DFT results

HISS + one-dimensional multiphonon theory with HSE06 coupling gives a Bi dopant on an Y site in cubic Y₂O₃ (Y site with O coordination number 6 and average bond distance 2.28 Å, supercell moment 1 μB for charge -1, 0 μB for charge -2, metastable atomic arrangement for charge -2) (remark: one charge is never the lowest (negative U); such values missed their lab check badly, and real capture can be far faster) a direct nonradiative multiphonon electron capture cross section at T = 300 K, initial charge state -1 of 4.4e-17 cm².
RPBE-D3(0) on r2SCAN+rVV10 geometries gives one CO molecule on free-standing monolayer 1H-MoS2 with a vacancy of one Mo and all its six S neighbours (remark: r2SCAN+rVV10 missed its lab check on the few such cases measured; the molecule can also react with the sheet) a physisorption energy (negative if bound) of -0.169 eV.
r2SCAN+rVV10 predicts that the etch step (*O)SiF3 + CHF3(g) → *OCHF2 + SiF4(g) (CHF3 breaking the last Si-O back bond; once the site has reacted with 2 HF) on non-crystalline SiO₂ bearing 4.1 fluorine atoms per nm² (Si center with bond distances of 1.56, 1.57 and 1.57 Å to F and 1.60 Å to O before reaction, 1.60 Å bond cleaved, 1.45 nm² simulation cell) (remark: one edge is a state of the slab's back; one patch of a glass that a learned potential made; one site of one small amorphous model; the surface is metastable, as it has a lower form) has a pre-reaction highest occupied energy level of the slab with respect to vacuum of -8.70 eV, a vacuum-aligned LUMO level of the starting slab of -2.14 eV and a highest occupied energy level of the slab relative to vacuum after the reaction step and removal of any gaseous product of -8.53 eV.
HSE06 ΔSCF on r2SCAN+rVV10 geometries predicts that a Br atom (bonded to 2 La of the surface; accepting an H bond from O) of reacted HBr (split into Br (on La) and H (on O)) on bare hexagonal La2O3(0001) (coverage 0.83 per nm²) (remark: its lab check passed, but had no case like this; other products may be lower; a little less sure, as it converged slowly) has a binding energy E_b of the bromine 3d5/2 level with respect to the vacuum level of the surface without adsorbates (calibrated to one measured line) of 72.90 eV.